We ran r2SCAN on orthorhombic LaIr5P2 (Immm) and found that its ⟨q_Bader⟩(La) is 1.66 e, its ⟨q_Bader⟩(Ir) is -0.36 e and its ⟨q_Bader⟩(P) is 0.07 e.
When rhombohedral YZr3Rh4 (R-3m) is calculated with r2SCAN, the ⟨q_Bader⟩(Y) is 1.65 e, the ⟨q_Bader⟩(Zr) is 1.58 e and the ⟨q_Bader⟩(Rh) is -1.60 e.
When monoclinic CsSc5S8 (C2/m) is calculated with r2SCAN, the ⟨q_Bader⟩(Cs) is 0.85 e, the ⟨q_Bader⟩(Sc) is 1.87 e and the ⟨q_Bader⟩(S) is -1.28 e.
We ran r2SCAN on cubic Sc2Ir6P (Fm-3m) and found that its ⟨q_Bader⟩(Sc) is 1.71 e, its ⟨q_Bader⟩(Ir) is -0.63 e and its ⟨q_Bader⟩(P) is 0.37 e.